Simulation summary

Q: What does r²SCAN+SOC give for the (11-20) surface of InBi (indium bismuthide) (P-6m2, hexagonal) (8.6-Å-thick slab)?
A: The workfunction is 4.10 eV.

Q: What does DFT (r2SCAN) give for a Sn substitutional on Ir (site 2 of 4) in monoclinic barium iridate (C2/m, monoclinic) (1/6 substitution)?
A: The unit cell dimension a is 10.08 Å, the b lattice parameter is 5.789 Å, the c is 15.18 Å, the ⟨d⟩ from the doped site to its 6 NNs is 2.078 Å and the atomic volume change ΔΩ/Ω0 is 1.703 %.

Task: estimate the DFT-PBEsol result for the K3BAs2(1 1 0) surface (C2/c, monoclinic) (19.0-Å-thick slab).
Answer: surface energy 0.24 J/m^2

Q: What does DFT (LDA) give for the intermetallic CuAl3(11-20) surface (R-3m, rhombohedral) (4.2-Å-thick slab)?
A: The average DOS within approximately ±0.2 eV of the Fermi level is 0.439 states/eV per atom.

Q: What does r²SCAN+SOC give for the (101) surface of CaLa4N4 (I4/m) (8.9 Å film)?
A: The average DOS within approximately ±0.2 eV of the Fermi level is 0.621 states/eV per atom.

Task: estimate the rVV10 result for a sheet of VNICl3 (P-1) (1 layer).
Answer: electron affinity 5.60 eV

Q: What does DFT (r2SCAN) give for a Mg substitutional on Zn (next to 3 Pd) in intermetallic Ba4PdCuZn2 (P-6m2, hexagonal) (1/8 substitution)?
A: The average DOS within approximately ±0.4 eV of the Fermi level is 0.856 states/eV per atom.

Task: estimate the DFT-PBEsol result for the Hf4C2SiGe(11-20) surface (P-6m2, hexagonal) (8.1-Å-thick slab).
Answer: calculated band gap Eg 0.00 eV

Q: What does DFT (LDA) give for Bi substituting for Sn in TlSnCl3 (P-1) (1 in 6)?
A: The total spin magnetic moment of the cell is 0.999 Bohr magnetons and the largest local magnetic moment (spin contribution) is 0.363 Bohr magnetons.

Q: What does hybrid DFT (HSE06) give for the intermetallic Ag4Al(1 1 0) surface (I4/m, tetragonal) (13.5-Å-thick slab)?
A: The workfunction is 3.98 eV.

Q: What does DFT (r2SCAN) give for the (110) surface of Ba2SrZn (P4mm) (11.4 Å film)?
A: The ⟨dNN⟩ is 3.536 Å, the film thickness measured between the outermost atomic centers is 9.325 Å and the smallest interatomic separation is 3.242 Å.

Task: estimate the v2-sregTM result for a Ga substitutional on Mo in tetragonal barium molybdate (25% Ga doping).
Answer: total spin magnetic moment of the cell 3 Bohr magnetons and largest local magnetic moment (spin contribution) 0.601 Bohr magnetons

Q: What does hybrid DFT (HSE06) give for AgSnSb (silver tin antimonide) (P3m1, trigonal)?
A: The calculated band gap Eg is 0.00 eV.

Q: What does HISS+SOC give for the (1 0 0) surface of CsLiCu2Br4 (cesium lithium copper bromide) (I222, orthorhombic) (9.8-Å-thick slab)?
A: The ionization energy is 7.15 eV.

Q: What does r²SCAN+D3(BJ) give for Zr3S2TeSe3 (P1, triclinic)?
A: The calculated density is 5.030 g/cm^3, the ⟨dNN⟩ is 2.638 Å, the unit cell dimension a is 6.545 Å, the b lattice parameter is 6.547 Å, the c is 7.245 Å and the mean interatomic distance between selenium and its 3 nearest neighbouring atoms is 2.694 Å.

Task: estimate the DFT (r2SCAN) result for the intermetallic HfPt2Cu(0 0 1) surface (Pmmn, orthorhombic) (9.6-Å-thick slab).
Answer: average DOS within approximately ±0.2 eV of the Fermi level 0.337 states/eV per atom

Q: What does vdW-DF3-opt1 give for a neutral Rh vacancy (next to 3 Cu and 9 Rh) in Rh3Cu (P-6m2) (36-atom cell) (remark: doubtful: the average over energy may be far from the value at the Fermi level itself, and can even change the other way)?
A: The average DOS within approximately ±0.4 eV of the Fermi level is 1.466 states/eV per atom.

Q: What does DFT-PBEsol give for Pt substituting for Ag (site 2 of 2) in LaAg4In8 (C2/m) (12.5% Pt)?
A: The unit cell dimension a is 11.40 Å, the b lattice parameter is 9.835 Å, the c is 5.830 Å, the ⟨d⟩ from the doped site to its 10 NNs is 2.906 Å and the atomic volume change ΔΩ/Ω0 is -1.371 %.

Q: What does hybrid DFT (HSE06) give for a P substitutional on O (site 2 of 2) in Sr5CaO6 (strontium calcium oxide) (C2/m, monoclinic) (1/24 substitution)?
A: The calculated largest Eg near the Fermi energy is 2.067 eV, the calculated energy gap between occupied and unoccupied states is 1.427 eV and the total spin magnetic moment of the cell is 1 Bohr magnetons.

Task: estimate the PET-MAD-S 1.6+D3(BJ) (machine-learned potential) result for Sb2SeTe2 (P21/m, monoclinic).
Answer: lowest zone-centre optic mode frequency (negative when imaginary) 41.20 cm^-1

Task: estimate the DFT-PBEsol result for intermetallic WCu5PtNi (I4mm, tetragonal).
Answer: average volume per atom 12.4 A^3/atom

Q: What does hybrid DFT (HSE06) give for Sr2CaGeTe4 (P2/m, monoclinic)?
A: The calculated band gap Eg is 2.42 eV.

Task: estimate the DFT-PBEsol result for a Zr substitutional on Y in intermetallic YPtCuGa2 (P4/nmm, tetragonal) (1/6 substitution) (remark: doubtful: it relaxed to a cell whose proportions differ from the given one's by over 8%).
Answer: average DOS within approximately ±0.4 eV of the Fermi level 0.531 states/eV per atom

Q: What does MS0 give for the (1 0 0) surface of SnS (tin monosulfide) (I4/m, tetragonal) (16.6-Å-thick slab)?
A: The calculated band gap Eg is 1.47 eV.
Experiment gives bulk SnS (orthorhombic, Pnma) a band gap of 1.1 eV (approximate).